DFT results

Q: What does r2SCAN+rVV10 give for MoF6 adsorbed on hydroxyl-covered (-111) face of monoclinic-phase HfO2 with 2.3 singly coordinated and 2.3 bridging OH species per nm² (simulation cell cross-section 1.31 nm²) (remark: includes a rearrangement of the surface; the adsorbed molecule has a nearly broken bond; the reference surface relaxed to a lower form)?
A: The shortest fluorine–hafnium distance, from the molecule to the surface is 2.08 angstrom, the shortest molybdenum–oxygen distance, from the molecule to the surface is 1.95 angstrom, the maximum Mo-F bond elongation upon adsorption is 20 % and the Bader charge of the adsorbate is -0.60 e.